lithium niobate (P2$_{1}$/c, no. 14), +2% uniaxial strain along [010]
functional: PBEsol
maximum distance from Li to its first-shell neighbors: 2.234 Å
avg. transverse strain ε$_{T}$: -0.805 %